Calculated properties

When LiAlO2 (phase not stated) is measured, the formation enthalpy is -1188.7 kJ/mol (298 K). r2SCAN0 predicts that delta-LiAlO2 has a formation energy of -3.00 eV per atom.